Simulation summary

Calculations on the band of the Si-O stretch of O bonded to Si and Zn (one mode per cell) at the reacting site after the step Zn-O-H* + HfCl4 → Zn-O-HfCl3* + HCl (earlier: ZnMe2 binds at O-H and loses Me as CH4, then H2O replaces the grafted group's Me with OH, releasing CH4) on α-cristobalite SiO$_2$(101) slab bearing 4.9 single silanols (≡Si-OH) per square nanometer of surface (computational cell 1.6 nm² in area) with r2SCAN+rVV10 (remark: the product may have lower forms) yield a mean internuclear distance r of the bonds taking part in the stretch of 1.587 Å and a Cartesian spring constant between the bonded atoms along the internuclear axis of 32.4 eV/Å².